When SnSr3Ge2F18 (R32) is calculated with hybrid DFT (HSE06), the enthalpy of mixing ΔH_mix from the P312 end members SrSnF6 and SrGeF6 is -2.595 meV/atom.